Calculations on LaMnGe in P4/nmm, tetragonal with WC (remark: doubtful: it includes the strain energy of another functional's geometry) yield an enthalpy of formation of -0.4 eV/atom.
With PBEsol, we obtain for RbNaLi2Se2 in P4mm, tetragonal (remark: without LO-TO splitting) an ω_max(Γ) of 391 cm^-1.
Calculations on ZrMoS4 in Pm, monoclinic (-1.5% biaxial strain in the (001) plane) with rVV10 (remark: without LO-TO splitting) yield an ω_max(Γ) of 371 cm^-1.
With HISS, we obtain for Pb2HgSn2S5 in R-3m, rhombohedral a calculated direct band gap of 0.764 eV and a harmonic mean of the directional hole effective masses of 0.293 m_0.
With PBEsol, we obtain for MnAlO3 in R-3, rhombohedral (remark: not the ground state; without LO-TO splitting) an ω_max(Γ) of 658 cm^-1.
Calculations on Li2GaBS4 in I-4 with MACE-MPA-0 (machine-learned potential) yield an enthalpy of formation of -0.9 eV/atom.
With SevenNet-l3i5+D3(BJ) (machine-learned potential), we obtain for NaAcSbH in P-6m2, hexagonal (+1% uniaxial strain along [0001]) a uniaxial stress (+ tensile, − compressive) of 0.829 GPa.
With HSEsol, we obtain for zinc metagermanate in Amm2, orthorhombic (+1% uniaxial strain along [010]) a calculated direct band gap of 3.205 eV.
With PBEsol+D3(BJ)+SOC, we obtain for In3Al3Sb2As4 in P3m1, trigonal a calculated E_gap of 0.0 eV.
Calculations on TlSe-type In0.5Ga0.5Te in I4/mcm, tetragonal (+2% biaxial strain in the (110) plane, other dimensions held) with HISS yield a calculated direct band gap of 0.471 eV, a total energy per atom referenced to zero strain of 5.052 meV/atom and a half-trace of the in-plane stress tensor (compression negative) of 1.249 GPa.
Calculations on Hf2Ta2C3 in I4/mmm, tetragonal with r2SCAN+SOC yield an enthalpy of formation of -0.8 eV/atom.
With r2SCAN, we obtain for NiCu3In2 in P-3m1 (+2.4% biaxial strain in the (10-10) plane, other dimensions held) a mean nearest-neighbour distance of 2.630 angstrom, a shortest In–neighbor distance in the first coordination shell of 2.632 angstrom and a maximum first-shell bond length around indium of 3.238 angstrom.